First-principles data

r²SCAN+rVV10 gives the reaction O-GaEt2* + O3 → O-GaEt(CH2CH2-OOOH)* (oxidant's insertion; following O-H* + GaEt3 → O-GaEt2* + C2H6; the grafted Ga is bonded to one O and one OH of the surface) on α-cristobalite SiO2(101) with single silanols (one OH per surface Si) at 4.9 per nm² (surface cell area 1.63 nm²) a C-O distance at the transition state (a bond that the reaction forms) of 3.40 Å, a H-O distance at the transition state (a bond that the reaction forms) of 1.24 Å, a C-H distance at the transition state (a bond that the reaction breaks) of 1.30 Å and a lower bound on the transition state's imaginary frequency of 771 cm-1.